Calculated properties

Q: What does PBEsol give for a neutral vacancy on the I sublattice (site 2 of 2) in CuFeI₄ (space group C2, No. 5) (36 atoms per supercell, pure elements as reference)?
A: The energy of formation is 1.57 eV.

Task: estimate the HSE06 result for a neutral Ti vacancy (site 1 of 3) in Ti5Pt5Ge2Si3 (space group Imm2) (30-atom cell, from the pure elements) (remark: doubtful: it includes the strain energy of another functional's geometry).
Answer: energy of formation 5.23 eV

Q: What does r²SCAN give for Ti₂TaCo₃ (space group P4/mmm, No. 123)?
A: The formation enthalpy is -0.21 eV/atom.

Q: What does MACE-MPA-0 (machine-learned potential) give for MnGaIn (space group Amm2, No. 38)?
A: The compression modulus is 66 GPa.

Q: What does PBEsol give for a neutral F interstitial in NbSi₃C₄ (space group Pm, No. 6) (32 atoms per supercell, pure elements as reference)?
A: The energy of formation is -0.60 eV.

Task: estimate the r²SCAN result for the (10-11) surface of ilmenite-type ZnSnO3 (space group R-3) (13.1 Å film).
Answer: electron affinity (EA) 5.20 eV

Q: What does r²SCAN give for CaSO4 (space group P6422)?
A: The theoretical width of the largest electronic gap close to EF is 6.541 eV and the theoretical energy gap between occupied and unoccupied states is 6.541 eV.

Task: estimate the HSE06 result for an ordered Sb₂Se₀.₅Te₂.₅(010) slab (space group Imm2, No. 44) (12.3 Å thick) (remark: doubtful: it includes the strain energy of another functional's geometry).
Answer: specific surface energy -0.25 J m⁻²